Calculated properties

Calculations on Ge replacing Si (Ge_Si) in La1 N1 Ru2 Si2 (I4/mmm, tetragonal) (25% Ge) with optB86b-vdW yield a DOS near EF (about ±0.4 eV) of 0.405 states/eV per atom.
In the lab, Ti2Ni (Fd-3m) shows a formation enthalpy of -20 kcal/mol (298 K). Calculations on Ti2Ni (Fd-3m) with r2SCAN+rVV10 yield an E_f of -0.29 eV per atom.
Calculations on a neutral Mn vacancy (site 2 of 2) in NbMn2 (P63/mmc) (36-atom cell) with hybrid DFT (HSE06) yield a DOS near EF (about ±0.4 eV) of 0.792 states/eV per atom.
With DFT-PBEsol, we obtain for a neutral Nb vacancy (V_Nb) in B3 Nb1 Sc1 (Cmcm, orthorhombic) (50-atom cell, from the pure elements) a formation energy E_f of 5.50 eV.
Calculations on Sb replacing Se (Sb_Se) (site 2 of 3) in a sheet of Pt1 S1 Se1 (1 in 9) with r2SCAN+D3(BJ) yield a theoretical largest Eg near the Fermi energy of 1.063 eV and a theoretical gap between the highest occupied and lowest unoccupied levels of 0.000 eV.
With DFT (r2SCAN), we obtain for a neutral Ba vacancy (12-fold site) in BaGa (I4/mmm) (64-atom cell) a DOS near EF (about ±0.4 eV) of 0.727 states/eV per atom.
Calculations on Ta substituting for Sc (4-fold site) in Sc5Si2Sb (Fmmm) (1 in 20) with PET-OMAD-S (machine-learned potential) yield a substitution energy E_sub of 0.56 eV.
Calculations on TaNb2 (Cmmm) with r2SCAN+SOC yield a DOS near EF (about ±0.4 eV) of 1.339 states/eV per atom.